First-principles data

Compound  Case  Theory  Remark  log10 of the equilibrium fractional coverage of the molecular (non-dissociated) precursor state at 250 °C, ignoring its reactions
amorphous SiO2 with 4.1 OH per nm²  (cyclopentadienyl)tris(dimethylamido)hafnium adsorbed on a full inhibitor layer of 1,2,4-triazole (bound by triazole + OH* → C2H2N3* + H2O; 3.4 per nm²), less one molecule per cell,, 1.45 nm² cell, gas at 10 Pa  transition-state theory on HSE06-D3(BJ)//r2SCAN+rVV10  not checked against measurements; one patch of a glass that a learned potential made; the slab has a lower form; with estimated vibrations  -6.7
a-Si3N4 with an areal density of 4.3 per nm² for NH2 and 4.3 per nm² for NH  H2O adsorbed on a full inhibitor layer of pivalic acid (bound by tBuCOOH + NH2* → C5H9O2* + NH3; 3.4 per nm²), in-plane cell area 1.16 nm², pressure of the gas 10 Pa  transition-state theory on optB88-vdW//r2SCAN+rVV10  r2SCAN+rVV10 missed its lab check on layers' densities and losses; one patch of a glass that a learned potential made; the slab has a lower form  -8.6
amorphous Al2O3 with 7.2 OH per nm²  trimethylindium adsorbed, 1.11 nm² cell, gas at 10 Pa  transition-state theory on ωB97M-V//r2SCAN+rVV10  not checked against measurements; includes a surface proton's move; one patch of a glass that a learned potential made; the slab has a lower form  -1.9
pristine (100) surface of TiN  bis(tert-butylimido)bis(dimethylamido)molybdenum adsorbed on a full inhibitor layer of aniline (bound by aniline → C6H6N* + ½ H2; 4.5 per nm²), in-plane cell area 1.78 nm², pressure of the gas 10 Pa  transition-state theory on rev-vdW-DF2//r2SCAN+rVV10  not checked against measurements; its electronic state is in doubt; with estimated vibrations  -10.8